{"formula": "RbHf2Br9", "sg": "P2/c", "xc": "GW (G0W0 from r²SCAN)", "calculated band gap [eV]": 5.36}
{"formula": "Sr17Cu18AuP18", "sg": "C2, no. 5", "xc": "DFT-r2SCAN", "density [g/cm³]": 5.05, "energy above competing phases [meV/atom]": 19, "cohesive energy [eV/atom]": 3.95, "states at Fermi level [per eV per atom]": 0.09}
{"formula": "Sc6Ru7Al16", "sg": "Fm-3m, no. 225", "case": "(310) face", "xc": "DFT-PBEsol", "surface energy [J/m2]": 2.01}
{"formula": "Ba5Nb5O17", "sg": "Immm", "xc": "DFT-r2SCAN", "volume [Å³/atom]": 14.5}
{"formula": "RhB", "sg": "P63/mmc", "xc": "DFT-r2SCAN", "calculated band gap [eV]": 0.00}
{"formula": "Sr2Rh3Cu", "sg": "R-3m", "case": "(10-11) surface", "xc": "RPBE", "adsorption energy of CO by RPBE [eV]": -2.50}
{"formula": "CaAu2Si", "sg": "Cmcm, no. 63", "xc": "DFT-r2SCAN", "net magnetic moment [μB/atom]": 0.00}
{"formula": "cubic barium stannate", "case": "(100) face", "xc": "r²SCAN+rVV10", "surface energy [J/m2]": 1.42}
{"formula": "Sr23Ca9O32", "sg": "P4/mmm, no. 123", "xc": "r²SCAN0", "formation energy [eV/atom]": -2.99}
{"formula": "MgTa2O6", "sg": "Pbcn", "xc": "NEVPT2", "energy of Ni²⁺'s ³T2 band [eV]": 0.906, "energy of Ni²⁺'s ³T1(F) band [eV]": 1.58, "energy of Ni²⁺'s ³T1(P) band [eV]": 3.21}
{"formula": "TiW2Re", "sg": "Immm, no. 71", "case": "(015) face", "xc": "DFT-r2SCAN", "surface energy [J/m2]": 3.61}
{"formula": "TaReO6", "sg": "P2_1/m, no. 11", "xc": "r²SCAN+rVV10", "density [g/cm³]": 7.57, "energy above competing phases [meV/atom]": 43, "cohesive energy [eV/atom]": 6.43}
{"formula": "Pd9ZnSb2", "sg": "P4/mmm, no. 123", "xc": "DFT-r2SCAN", "shear modulus [GPa]": 54, "Young's modulus [GPa]": 147}
{"formula": "Ti2ZnGa3", "sg": "Cmmm, no. 65", "xc": "DFT-r2SCAN", "density [g/cm³]": 6.75, "energy above competing phases [meV/atom]": -4, "cohesive energy [eV/atom]": 3.68, "states at Fermi level [per eV per atom]": 0.42}
{"formula": "YCo2GeC", "sg": "Cmcm, no. 63", "case": "(110) face", "xc": "DFT-r2SCAN", "surface energy [J/m2]": 2.07}
{"formula": "La3YTi4O14", "sg": "R-3m, no. 166", "xc": "DFT-HSE06", "net magnetic moment [μB/atom]": 0.00}